When BiYOSe2 (P4/nmm) is calculated with r2SCAN shifted to the HSE06 gap + spin-orbit coupling, the real refractive index (589 nm) is 2.80.

When KPuVBr6 (P-31c) is calculated with r2SCAN+U+rVV10 shifted to the HSE06 gap, the n_⊥c (λ = 589 nm) is 1.85 and the RI at 589 nm (along c) is 1.78.

We ran r2SCAN+U shifted to the HSE06 gap on Fe3P6O20 (C222_1) and found that its real refractive index (589 nm) is 1.15.

When MoCaO3 (C2/c) is calculated with r2SCAN+U shifted to the HSE06 gap, the real refractive index (589 nm) is 1.69.

When PuScKCl6 (P-31c) is calculated with r2SCAN+rVV10 shifted to the HSE06 gap, the real refractive index (589 nm) is 0.64.

We ran r2SCAN shifted to the HSE06 gap on PtCuF6 (P-1) and found that its refractive index at 589 nm for light polarized at 6° to b is 1.82 and its n(589 nm) at 26° from the a axis is 1.83.

When Ag2CeLaO2Se2 (P4mm) is calculated with r2SCAN shifted to the HSE06 gap, the n_⊥c (λ = 589 nm) is 2.47 and the RI at 589 nm (along c) is 2.48.

We ran r2SCAN+rVV10 shifted to the HSE06 gap on ULaRb2Se4 (P2/m) and found that its refractive index along the b axis at 589 nm is 1.95, its refractive index along the a axis at 589 nm is 2.06 and its refractive index at 589 nm normal to the ab plane is 2.21.

When Ti3PoCl7 (P3m1) is calculated with r2SCAN+U+rVV10 shifted to the HSE06 gap, the n_⊥c (λ = 589 nm) is 2.61 and the RI at 589 nm (along c) is 2.21.

We ran r2SCAN shifted to the HSE06 gap on Tl2AgC2O6 (C2/m) and found that its real refractive index (589 nm) is 1.72.

When RhCa2Na3O6 (C2/m) is calculated with r2SCAN shifted to the HSE06 gap, the real refractive index (589 nm) is 1.47.

When ScCeRb2Se4 (P2/m) is calculated with r2SCAN+rVV10 shifted to the HSE06 gap, the refractive index at 589 nm normal to the ab plane is 2.13, the refractive index along the b axis at 589 nm is 2.27 and the refractive index along the a axis at 589 nm is 2.28.

When KLuFeS3 (Cm) is calculated with r2SCAN shifted to the HSE06 gap, the n(589 nm) at 33° from the a axis is 2.10, the refractive index along the b axis at 589 nm is 2.26 and the n at 589 nm along the indicatrix axis 51° from the crystallographic c axis is 2.79.

We ran r2SCAN+rVV10 shifted to the HSE06 gap on SnSrTeSe (Pmm2) and found that its real refractive index (589 nm) is 3.05.

We ran r2SCAN+rVV10 shifted to the HSE06 gap on ReHg2Br8 (C2/m) and found that its refractive index at 589 nm nearly normal to the bc plane is 2.42, its refractive index along the b axis at 589 nm is 2.46 and its n at 589 nm along the indicatrix axis 4° from the crystallographic c axis is 2.65.

We ran r2SCAN+rVV10 shifted to the HSE06 gap on C16H8F2N2O2 (P2_1/c) and found that its real refractive index (589 nm) is 1.22.

When IrSr2BaO5 (Immm) is calculated with r2SCAN shifted to the HSE06 gap, the real refractive index (589 nm) is 1.47.

When K2BrCl8 (P-1) is calculated with r2SCAN+rVV10 shifted to the HSE06 gap, the real refractive index (589 nm) is 1.53.

When Pu2CoHgO8 (Cmmm) is calculated with r2SCAN+U shifted to the HSE06 gap, the real refractive index (589 nm) is 2.78.

When Zr2I3Cl3 (P-62m) is calculated with r2SCAN+rVV10 shifted to the HSE06 gap, the real refractive index (589 nm) is 1.69.

When Na2Tl2Se3 (C2/m) is calculated with r2SCAN+rVV10 shifted to the HSE06 gap, the real refractive index (589 nm) is 2.10.

We ran r2SCAN+U shifted to the HSE06 gap on CeUO4 (R-3m) and found that its real refractive index (589 nm) is 1.71.

We ran r2SCAN+U shifted to the HSE06 gap on Li2FeBr4 (Cmmm) and found that its refractive index along the a axis at 589 nm is 1.91, its refractive index along the b axis at 589 nm is 1.95 and its RI at 589 nm (along c) is 1.94.

We ran r2SCAN shifted to the HSE06 gap on Cu2Fr2F7 (C2/m) and found that its real refractive index (589 nm) is 1.27.